Computed values

According to r2SCAN meta-GGA, Ba(SCN)2 (space group C2/c) has an electronic permittivity of 3.19, a lowest optical vibration at Γ of 52 cm⁻¹ and a highest vibration at Γ, with the longitudinal shift of 2139 cm⁻¹.

At the r2SCAN meta-GGA level, elpasolite Cs2KInF6 (space group Fm-3m) shows a formation energy of -3.0 eV per atom.

At the Boltzmann equation in PET-MAD, on a structure that the potential relaxed and DFT didn't level, CsSrBiO3 (space group P-3m1) (temperature: 300) shows a mean lattice thermal conductivity at 300 K by the Boltzmann equation in a learned potential of 2.42 W/(m K), a lattice thermal conductivity in its best direction at 300 K by the Boltzmann equation in a learned potential of 2.65 W/(m K), a lattice thermal conductivity in its worst direction at 300 K by the Boltzmann equation in a learned potential of 2.31 W/(m K), a ratio of the best direction's lattice thermal conductivity to the worst's at 300 K by the Boltzmann equation in a learned potential of 1.14, a mean lattice thermal conductivity with one isotope of each element at 300 K by the Boltzmann equation in a learned potential of 2.44 W/(m K) and a mean width of the phonons, as a share of their frequency, at 300 K by the Boltzmann equation in a learned potential of 3.8 %.

At the r2SCAN meta-GGA level, CaTa₂O₆ (calcium tantalum oxide) (space group No. 147) shows a static dielectric constant of 19. Measurements on CaTa2O6 (phase not stated) find a static permittivity of 21.2 (microwave dielectric ceramic).

According to r2SCAN meta-GGA, YPd₂Be₃ intermetallic (space group No. 38) has a density of 6.52 g/cm³, a cohesive energy of 4.46 eV/atom and a states at Fermi level of 0.464 per eV per atom.

According to r2SCAN meta-GGA, BaRhH₂ (barium rhodium hydride) (space group No. 123) has a formation energy of -0.5 eV per atom.

At the HSE06 with spin-orbit coupling level, CuGaSi₂P₄ (space group No. 31) shows a calculated band gap of 1.2 eV.

At the r2SCAN meta-GGA level, CaPdSi3 (space group I4mm) shows a density of 4.36 g/cm³, an energy above competing phases of 45 meV/atom, a cohesive energy of 4.56 eV/atom and a states at Fermi level of 0.29 per eV per atom.